DFT results

1. Ba3Mg (#123): r²SCAN Re(ε) at 633 nm -4.6, absorptive part ε_2 of the complex permittivity for 633 nm light 7.8
2. Li5Au5Ge2 (#166): r²SCAN color coordinate L* 78, CIELAB a* (+ red, − green) 3, b* coordinate in CIELAB colour space 6, C* value in CIELAB color space 7
3. V3MnRu2 (#123): r²SCAN Im ε_inter at ħω = 3 eV 31, Im ε_inter at ħω = 5 eV 12
4. Li4NiNbO6 (#5): r2SCAN+U ΔE_f -2.27 eV/atom
5. La2Ag4InAl3 (P-4m2): r²SCAN average volume of lanthanum atoms by Bader partitioning 23.8 Å^3, average volume of silver atoms by Bader partitioning 26.6 Å^3, average volume of indium atoms by Bader partitioning 23.1 Å^3, average volume of aluminum atoms by Bader partitioning 14.6 Å^3
6. Rb2MoO2F4 (Cmc21): r2SCAN shifted to the HSE06 gap refractive index along the a axis at 589 nm 1.80, refractive index n along [010] at λ = 589 nm 1.59, refractive index along the c axis at 589 nm 1.69
7. SbOSe (#5): r2SCAN+rVV10 effective mass of electrons along the crystallographic b axis 0.36 m_e, effective electron mass at 32° to the c direction 0.56 m_e, electron mass 24° off the [101] direction 0.80 m_e
8. K2Ho2PaSe6 (#12): r2SCAN+rVV10 M_tot (excl. 4f) 1 μB per formula unit, magnetization μ₀M without 4f moments 0.034 T
9. Ni12AlSn3 (P4/mmm): r²SCAN total spin moment M_spin with spin–orbit coupling (SOC) 1.11 μB per formula unit
10. Zr4Ru3Rh (#47): r²SCAN average interband ε₂ between 800 and 2500 nm 34
11. Nd2Te5 (#63): HSE06 (remark: 4f levels left out) theoretical band gap E_g 0.00 eV
12. La3Ag6In5 (Immm): r²SCAN ΔE_f -0.42 eV/atom
13. BiXeF9 (#2): r2SCAN+rVV10 elastic constant C24 -0.6 GPa, elastic constant C25 1.3 GPa, elastic constant C26 1.1 GPa, elastic constant C34 -1.1 GPa, elastic constant C35 4.2 GPa, elastic constant C36 -1.8 GPa
14. CaRhGa4 (#51): r²SCAN unscreened free-carrier plasma energy ħω_p 3.97 eV, unscreened plasma energy (minimum over polarisation directions) 3.53 eV, lowest plasmon energy 14.33 eV, solar absorptance of an opaque sample 43 %, luminous transmittance T_lum for a 10 nm thin film 13 %, spectral width of the hyperbolic regime 0.00 eV
15. La2Ni2Ga (#15): r²SCAN Ni–Ni nearest-neighbor distance 2.58 Å, minimum Ni–Ga interatomic distance 2.60 Å, minimum La–Ni interatomic distance 2.86 Å
16. RhCuZn6 (#25): r²SCAN 400–700 nm absorption cross section per volume of a sphere in water in the small-particle limit 17 μm²/μm³, 700–1350 nm absorption cross section per volume of a sphere in water in the small-particle limit 3.7 μm²/μm³
17. Cs3K2OsO6 (#12): r²SCAN theoretical band gap E_g 0.00 eV
18. Sr4PtZn3 (#25): r²SCAN spectral width of the hyperbolic regime 0.00 eV, average interband ε₂ between 800 and 2500 nm 32
19. Cd(SH)2 (P-1): r2SCAN+rVV10 shifted to the HSE06 gap RI at 589 nm (vibration direction 18° from b) 2.06, refractive index at 589 nm in a direction 35° from the a axis 2.08, refractive index n for 589 nm light polarised at 20° to the c axis 2.12
20. Sc2CoPt (P4/mmm): r²SCAN average net Bader charge per Sc atom 1.55 e, average net Bader charge per Co atom -1.36 e, average net Bader charge per Pt atom -1.75 e
21. La2BC2 (#139): r²SCAN Re(ε) at 633 nm 1.7, absorptive part ε_2 of the complex permittivity for 633 nm light 3.9
22. YZr2B6 (P6/mmm): r²SCAN Fermi-level DOS projected onto Y 4d orbitals (per eV per Y atom) 0.33, Fermi-level DOS projected onto Zr 4d orbitals (per eV per Zr atom) 0.37, Fermi-level DOS projected onto B 2p orbitals (per eV per B atom) 0.065
23. ZrRh2Cu (#123): r²SCAN Fermi-level DOS projected onto Zr 4d orbitals (per eV per Zr atom) 0.36, Fermi-level DOS projected onto Rh 4d orbitals (per eV per Rh atom) 0.89, Fermi-level DOS projected onto Cu 3d orbitals (per eV per Cu atom) 0.31
24. Mg2Ag5Au5 (#12): r²SCAN average volume of magnesium atoms by Bader partitioning 5.8 Å^3, average volume of silver atoms by Bader partitioning 18.0 Å^3, average volume of gold atoms by Bader partitioning 21.3 Å^3